Computed values

Compound	Space group	System	Functional	Effective mass of electrons [m_e]
YAlN2 (yttrium aluminum nitride)	P3m1, trigonal	biaxial ε_∥ = -2.4%, (0001) plane	GGA-PBE	0.34